* ScZrMoTc3 (R3m): r2SCAN meta-GGA crystallographic density D<sub>x</sub> 8.46 g/cc, atomisation energy per atom 5.97 eV per atom, density of states at the Fermi level 0.839 per eV per atom
* InAlSe2 (I4/mcm): r2SCAN+rVV10 crystallographic density D<sub>x</sub> 4.91 g/cc, energy above the lowest-energy combination of other phases 50 meV per atom, atomisation energy per atom 3.73 eV per atom, density of states at the Fermi level 0.02 per eV per atom
* HfTiTc (Cmcm): r2SCAN meta-GGA crystallographic density D<sub>x</sub> 10.33 g/cc, atomisation energy per atom 6.19 eV per atom, density of states at the Fermi level 0.734 per eV per atom
* tetragonal Bi2 Br1 O4 Sc1 (P4/mmm): r2SCAN meta-GGA crystallographic density D<sub>x</sub> 7.65 g/cc, energy above the lowest-energy combination of other phases 30 meV per atom, atomisation energy per atom 4.73 eV per atom
* cubic Mo1 Ti1 (Fd-3m): r2SCAN meta-GGA crystallographic density D<sub>x</sub> 7.45 g/cc, atomisation energy per atom 5.22 eV per atom, density of states at the Fermi level 1.289 per eV per atom
* cubic Pd7 Te4 (P-43m): r2SCAN meta-GGA crystallographic density D<sub>x</sub> 8.85 g/cc, energy above the lowest-energy combination of other phases 135 meV per atom, atomisation energy per atom 3.67 eV per atom, density of states at the Fermi level 0.70 per eV per atom
* tetragonal Au1 Tc1 Zn2 (P4/mmm): r2SCAN meta-GGA crystallographic density D<sub>x</sub> 11.95 g/cc, energy above the lowest-energy combination of other phases 152 meV per atom, atomisation energy per atom 3.17 eV per atom, density of states at the Fermi level 0.41 per eV per atom
* Sr4NiPd (Pmc21): DFT (PBEsol) crystallographic density D<sub>x</sub> 4.14 g/cc, density of states at the Fermi level 0.53 per eV per atom
* rhombohedral Ca3 Cu5 Si5 Y6 (R3m): r2SCAN meta-GGA crystallographic density D<sub>x</sub> 4.03 g/cc, atomisation energy per atom 4.44 eV per atom
* cubic F6 Rb2 Si1 (Fm-3m): r2SCAN+rVV10 crystallographic density D<sub>x</sub> 3.64 g/cc, energy above the lowest-energy combination of other phases -83 meV per atom, atomisation energy per atom 4.77 eV per atom [experiment: density 3.332 g/cm³ (293 K)]
* rhombohedral La4 N2 O2 Se1 (R3m): r2SCAN meta-GGA crystallographic density D<sub>x</sub> 6.45 g/cc, energy above the lowest-energy combination of other phases 36 meV per atom, atomisation energy per atom 6.25 eV per atom
* ScBr3Cl6 (R-3): r2SCAN+rVV10 crystallographic density D<sub>x</sub> 2.63 g/cc, atomisation energy per atom 2.65 eV per atom
* HgI3 (Pmmn): r2SCAN+D4 crystallographic density D<sub>x</sub> 5.60 g/cc, energy above the lowest-energy combination of other phases 49 meV per atom, density of states at the Fermi level 0.11 per eV per atom
* orthorhombic Au1 Cs3 Sn4 (Pmmn): r2SCAN meta-GGA crystallographic density D<sub>x</sub> 5.06 g/cc, energy above the lowest-energy combination of other phases -44 meV per atom, atomisation energy per atom 2.74 eV per atom
* hexagonal Ag1 Nd3 Se7 Si1 (P6<sub>3</sub>): r2SCAN+rVV10 crystallographic density D<sub>x</sub> 6.28 g/cc, energy above the lowest-energy combination of other phases -43 meV per atom
* YSI (Pmmn): r2SCAN+D4 crystallographic density D<sub>x</sub> 3.95 g/cc, energy above the lowest-energy combination of other phases -18 meV per atom [experiment: YSI (hexagonal): density 4.03 g/cm³ (X-ray density)]
* monoclinic Ba1 O5 Te2 (P2<sub>1</sub>/c): r2SCAN meta-GGA crystallographic density D<sub>x</sub> 5.49 g/cc, atomisation energy per atom 4.25 eV per atom
* cubic La4 Pb3 (I-43d): r2SCAN+rVV10 crystallographic density D<sub>x</sub> 8.14 g/cc, energy above the lowest-energy combination of other phases -31 meV per atom, atomisation energy per atom 4.59 eV per atom, density of states at the Fermi level 0.05 per eV per atom
* trigonal La1 N2 Sr2 (P-3m1): optB86b-vdW crystallographic density D<sub>x</sub> 4.66 g/cc, energy above the lowest-energy combination of other phases 5 meV per atom, density of states at the Fermi level 0.20 per eV per atom
* cubic C1 Lu3 Zn1 (Pm-3m): DFT (PBEsol) crystallographic density D<sub>x</sub> 9.80 g/cc, density of states at the Fermi level 0.77 per eV per atom
* monoclinic Ta1 Te6 Zr1 (P2<sub>1</sub>/m): r2SCAN+rVV10 crystallographic density D<sub>x</sub> 7.51 g/cc, energy above the lowest-energy combination of other phases 21 meV per atom, atomisation energy per atom 4.24 eV per atom, density of states at the Fermi level 0.31 per eV per atom
* tetragonal C1 Ir1 La1 (P4<sub>2</sub>/mmc): r2SCAN meta-GGA crystallographic density D<sub>x</sub> 9.94 g/cc, energy above the lowest-energy combination of other phases -8 meV per atom, atomisation energy per atom 6.79 eV per atom, density of states at the Fermi level 0.35 per eV per atom
* orthorhombic O5 V2 (Pnma): r2SCAN+rVV10 crystallographic density D<sub>x</sub> 3.49 g/cc, energy above the lowest-energy combination of other phases 26 meV per atom, atomisation energy per atom 5.93 eV per atom [experiment: O5 V2 (Pmmn): cohesive energy 5.6292 eV per atom (0 K); O5 V2 (α, Pmmn): density 3.4 g/cm³]
* Na2RuONBr5 (Pnma): r2SCAN+rVV10 crystallographic density D<sub>x</sub> 3.68 g/cc, energy above the lowest-energy combination of other phases 74 meV per atom, atomisation energy per atom 3.34 eV per atom